{"formula": "beta-germanium nitride", "sg": "P6_3/m, hexagonal", "case": "(0001) slab, 7.7 Å film", "xc": "PBE+D3", "ionization energy [eV]": 5.96}
{"formula": "zinc-blende silicon carbide", "case": "(110) slab, 15.4 Å film, hydrogen-capped", "xc": "HSE06@PBE", "ionization energy [eV]": 5.64}